- NbMo4 in C2/m: MACE-MPA-0 (machine-learned potential) ΔE_f -0.06 eV atom⁻¹
- La4RuNi3 in Pmm2, no. 25: r2SCAN (remark: doubtful: it relaxed to a cell whose proportions differ from the given one's by over 8%; without LO-TO splitting) highest Γ-point phonon frequency 136 cm-1
- PbCdSTe in R3m, no. 160: r2SCAN+rVV10 calculated band gap 0.38 eV
- HfTi3Ge2 in P-3m1, no. 164: rev-vdW-DF2 (remark: doubtful: the average over energy may be far from the value at the Fermi level itself, and can even change the other way) density of states within about 0.4 eV of the Fermi energy 0.759 states/eV per atom
- ZrIr2Pd in P4/mmm, no. 123: vdW-DF-cx elastic Debye temperature θ_D 389.3 K
- Co2PtPd in Pmmm, no. 47: r2SCAN (remark: without LO-TO splitting) highest Γ-point phonon frequency 229 cm-1
- InGa2Al3As6 in P3m1, no. 156, uniaxial strain ∥ [11-20]: -1.6%: HSE06 calculated minimum vertical band gap 1.368 eV, directionally averaged hole effective mass (harmonic mean) 0.278 m0, strain energy 2.657 meV atom⁻¹, longitudinal stress in uniaxial tension (+) or compression (−) -2.216 GPa
- Ga6P2AsSb3 in P3m1, no. 156: PBEsol arithmetic mean of the Voigt and Reuss shear moduli 36.59 GPa, E_VRH 91.54 GPa, C11 113.9 GPa, C12 38.53 GPa, C13 27.15 GPa, C33 138.6 GPa
- tetragonal perovskite KNbO3, +1.8% shear, axes [110] and [001]: r2SCAN calculated minimum vertical band gap 3.318 eV
- RaAgSF in P4/nmm, +3% uniaxial strain along [001]: WC CBM effective mass 0.25 m0
- KRbU2O6 in Fm-3m, no. 225, uniaxial strain ∥ [111]: +2%: HSE06 calculated band gap 3.39 eV
- C26H16O2 in P21/c, no. 14, under biaxial strain of +3% in the (010) plane: r2SCAN+D3(BJ) CBM effective mass 2.07 m0